DFT results

With DFT (r2SCAN), we obtain for cubic Mo (molybdenum) (space group Im-3m, no. 229) (in compression along [111], other stresses relaxed) (remark: past the first instability in r2SCAN) a transverse strain perpendicular to the loading direction and to [1-10] at 12% compressive strain of 4.2 %, a transverse strain perpendicular to the loading direction and to [1-10] at 14% compressive strain of 5.1 %, a transverse strain perpendicular to the loading direction and to [1-10] at 16% compressive strain of 6.0 %, a transverse strain perpendicular to the loading direction and to [1-10] at 18% compressive strain of 7.2 %, a transverse strain perpendicular to the loading direction and to [1-10] at 20% compressive strain of 8.5 % and a transverse strain perpendicular to the loading direction and to [1-10] at 22% compressive strain of 9.6 %.

Calculations on Si3N4 (space group P63/m) (β-Si3N4-type structure, in tension along [10-10], other stresses relaxed) with DFT (r2SCAN) yield a strain perpendicular to both the pulling direction and [0001] at 22.5% axial extension of -6.3 %.

With DFT (r2SCAN), we obtain for Cu (space group Fm-3m) (under a constant hydrostatic pressure of 8 GPa, in tension along [100], other stresses relaxed, stress and strain counted from the hydrostatic state) a strain perpendicular to both the pulling direction and [010] at 1% axial extension of -0.4 %, a strain perpendicular to both the pulling direction and [010] at 2.5% axial extension of -1.0 %, a strain perpendicular to both the pulling direction and [010] at 5% axial extension of -1.9 % and a strain perpendicular to both the pulling direction and [010] at 7.5% axial extension of -2.7 %.

With DFT (r2SCAN), we obtain for cubic SiC (silicon carbide) (space group F-43m, no. 216) (in tension along [111], other stresses relaxed) a strain perpendicular to both the pulling direction and [1-10] at 15% axial extension of -0.5 % and a strain perpendicular to both the pulling direction and [1-10] at 17.5% axial extension of -0.4 %.

With DFT (r2SCAN), we obtain for a periodically ordered alloy containing 1 Be_Ga per 8 Ga lattice sites in GaAs (gallium(III) arsenide) (space group F-43m, no. 216) (neutral Ga7BeAs8 cell of symmetry F-43m, in tension along [111], other stresses relaxed) a strain perpendicular to both the pulling direction and [1-10] at 13.1% axial extension of -1.9 %, a strain perpendicular to both the pulling direction and [1-10] at 13.7% axial extension of -1.9 %, a strain perpendicular to both the pulling direction and [1-10] at 15% axial extension of -1.9 % and a strain perpendicular to both the pulling direction and [1-10] at 17.5% axial extension of -1.9 %.

Calculations on cubic NiAl (nickel monoaluminide) (space group Pm-3m, no. 221) (under a constant hydrostatic pressure of 4 GPa, in tension along [100], other stresses relaxed, stress and strain counted from the hydrostatic state) with DFT (r2SCAN) yield a transverse strain along [010] at 15% tensile strain of -5.6 %, a transverse strain along [010] at 17.5% tensile strain of -6.4 %, a transverse strain along [010] at 20% tensile strain of -7.2 %, a transverse strain along [010] at 22.5% tensile strain of -8.0 %, a transverse strain along [010] at 25% tensile strain of -8.6 % and a transverse strain along [010] at 27.5% tensile strain of -9.2 %.

With DFT (r2SCAN), we obtain for C (space group Fd-3m) (in compression along [111], other stresses relaxed) an ε_trans along [1-10] at ε_axial = −12% of 1.0 %, an ε_trans along [1-10] at ε_axial = −14% of 1.3 %, an ε_trans along [1-10] at ε_axial = −16% of 1.6 %, an ε_trans along [1-10] at ε_axial = −18% of 2.0 %, an ε_trans along [1-10] at ε_axial = −20% of 2.5 % and an ε_trans along [1-10] at ε_axial = −22% of 3.2 %.

Calculations on a periodically ordered alloy containing 1 Fe_Al per 8 Al lattice sites in AlN (aluminum nitride) (space group P63mc, no. 186) (wurtzite structure, neutral Al7FeN8 cell of symmetry P3m1, in tension along [0001], other stresses relaxed) with DFT (r2SCAN) yield a transverse strain along [2-1-10] at 15% tensile strain of -1.6 % and a transverse strain along [2-1-10] at 17.5% tensile strain of -1.5 %.

With DFT (r2SCAN), we obtain for a periodically ordered alloy containing 1 Ge_Si per 32 Si lattice sites in Si (silicon) (space group Fd-3m, no. 227) (neutral Si31Ge cell of symmetry I-43m, in tension along [111], other stresses relaxed) a strain perpendicular to both the pulling direction and [1-10] at 15% axial extension of -1.5 %, a strain perpendicular to both the pulling direction and [1-10] at 17.5% axial extension of -1.6 %, a strain perpendicular to both the pulling direction and [1-10] at 20% axial extension of -1.7 % and a strain perpendicular to both the pulling direction and [1-10] at 22.5% axial extension of -1.7 %.

With DFT (r2SCAN), we obtain for cubic RuAl (ruthenium aluminide) (space group Pm-3m, no. 221) (in compression along [111], other stresses relaxed) (remark: past the first instability in r2SCAN) a transverse strain perpendicular to the loading direction and to [1-10] at 12% compressive strain of 3.0 %, a transverse strain perpendicular to the loading direction and to [1-10] at 14% compressive strain of 3.6 %, a transverse strain perpendicular to the loading direction and to [1-10] at 16% compressive strain of 4.3 %, a transverse strain perpendicular to the loading direction and to [1-10] at 18% compressive strain of 5.0 %, a transverse strain perpendicular to the loading direction and to [1-10] at 20% compressive strain of 5.9 % and a transverse strain perpendicular to the loading direction and to [1-10] at 22% compressive strain of 6.7 %.

Calculations on trigonal SiO2 (silicon dioxide) (space group P3121, no. 152) (α-quartz structure, in tension along [0001], other stresses relaxed) with DFT (r2SCAN) yield a strain perpendicular to both the pulling direction and [2-1-10] at 1% axial extension of -0.1 %, a strain perpendicular to both the pulling direction and [2-1-10] at 2.5% axial extension of -0.3 %, a strain perpendicular to both the pulling direction and [2-1-10] at 5% axial extension of -0.4 %, a strain perpendicular to both the pulling direction and [2-1-10] at 7.5% axial extension of -0.5 %, a strain perpendicular to both the pulling direction and [2-1-10] at 10% axial extension of -0.5 % and a strain perpendicular to both the pulling direction and [2-1-10] at 12.5% axial extension of -1.2 %.

With DFT (r2SCAN), we obtain for rhombohedral Al2O3 (aluminum oxide) (space group R-3c, no. 167) (corundum-type structure, in tension along [10-11], other stresses relaxed) a strain perpendicular to both the pulling direction and [-12-10] at 1% axial extension of -0.3 %, a strain perpendicular to both the pulling direction and [-12-10] at 2.5% axial extension of -0.8 %, a strain perpendicular to both the pulling direction and [-12-10] at 5% axial extension of -1.6 %, a strain perpendicular to both the pulling direction and [-12-10] at 7.5% axial extension of -2.3 %, a strain perpendicular to both the pulling direction and [-12-10] at 10% axial extension of -3.1 % and a strain perpendicular to both the pulling direction and [-12-10] at 12.5% axial extension of -3.9 %.

Calculations on TaAl3 (space group I4/mmm) (D022 structure, in tension along [110], other stresses relaxed) with DFT (r2SCAN) yield a transverse strain along [001] at 15% tensile strain of -3.0 %, a transverse strain along [001] at 17.5% tensile strain of -3.7 %, a transverse strain along [001] at 20% tensile strain of -4.5 % and a transverse strain along [001] at 22.5% tensile strain of -5.6 %.

Calculations on W (space group Im-3m) (in compression along [111], other stresses relaxed) with DFT (r2SCAN) (remark: past the first instability in r2SCAN) yield an ε_trans along [1-10] at ε_axial = −30% of 12.7 %.

Calculations on cubic RuSi (ruthenium monosilicide) (space group Pm-3m, no. 221) (in tension along [111], other stresses relaxed) with DFT (r2SCAN) yield a strain perpendicular to both the pulling direction and [1-10] at 1% axial extension of -0.4 %, a strain perpendicular to both the pulling direction and [1-10] at 2.5% axial extension of -0.8 %, a strain perpendicular to both the pulling direction and [1-10] at 5% axial extension of -1.6 % and a strain perpendicular to both the pulling direction and [1-10] at 7.5% axial extension of -2.2 %.

With DFT (r2SCAN), we obtain for WSi2 (space group I4/mmm) (C11b structure, in tension along [100], other stresses relaxed) a strain perpendicular to both the pulling direction and [010] at 1% axial extension of -0.1 %, a strain perpendicular to both the pulling direction and [010] at 2.5% axial extension of -0.3 %, a strain perpendicular to both the pulling direction and [010] at 5% axial extension of -0.6 %, a strain perpendicular to both the pulling direction and [010] at 7.5% axial extension of -0.9 %, a strain perpendicular to both the pulling direction and [010] at 10% axial extension of -1.1 % and a strain perpendicular to both the pulling direction and [010] at 12.5% axial extension of -1.3 %.